Simulation summary

When the face-centered cubic metallic silver (001) surface (12.0-Å-thick slab) is calculated with DFT (PBEsol), the N(E) within ~0.2 eV of EF is 0.254 states/eV per atom.
We ran HSE06@PBE on 2H-carborundum and found that its theoretical widest band gap in the vicinity of the Fermi level is 3.176 eV and its theoretical gap between the highest occupied and lowest unoccupied levels is 3.176 eV. When SiC (P63mc) is measured, the band gap is 3.2 eV (2H).
When the HgZn4Se3Te2 (11-20) surface (R3m) (4.2-Å-thick slab) is calculated with r2SCAN meta-GGA, the surface energy is 0.20 J m⁻².
When Ti4MoWNi2Si8 (Cm) is calculated with DFT (PBEsol), the enthalpy of formation is -0.52 eV/atom.
We ran AM05 on InCu2Sb (P-6m2) and found that its enthalpy of formation is 0.07 eV/atom.
When the W3Ge2Si4 (001) surface (C2/m) (4.5-Å-thick slab) is calculated with DFT (PBEsol), the surface energy is 2.29 J m⁻².
We ran optB88-vdW on the zinc tin trioxide (001) surface (C2/m) (18.0-Å-thick slab) (remark: doubtful: it includes the strain energy of another functional's geometry) and found that its surface energy is 0.89 J m⁻².
When the Zn2SSe (11-20) surface (R3m) (4.0-Å-thick slab) is calculated with DFT (PBE), the E_vac − E_VBM is 5.98 eV.
When the Ga4AlP5 (11-20) surface (R3m) (3.8-Å-thick slab) is calculated with DFT (PBEsol), the average nearest-neighbor distance is 2.285 angstrom, the slab thickness d between the centres of the outermost atoms is 2.370 angstrom and the shortest nearest-neighbor distance is 2.280 angstrom.
When the nickel disilicide (111) surface (Fm-3m) (18.7-Å-thick slab) is calculated with DFT-LDA, the workfunction is 4.73 eV. In experiments on NiSi2 (Fm-3m), the work function is 5.03 eV.
We ran DFT (PBE) on an aluminum-on-gallium substitution in Ru3Ga (P6_3/mmc) (1 out of 6) and found that its N(E) within ~0.4 eV of EF is 1.311 states/eV per atom, its spin polarization P close to the Fermi level is 2.96 %, its total spin magnetic moment of the cell is 4.092 μ_B and its maximum local spin moment is 0.241 μ_B.
We ran PET-OMAD-S (machine-learned potential) on D022 titanium trialuminide (I4/mmm) and found that its enthalpy of formation is -0.41 eV/atom. Measurements on it find a formation enthalpy of -34 kcal/mol, or -0.369 eV/atom.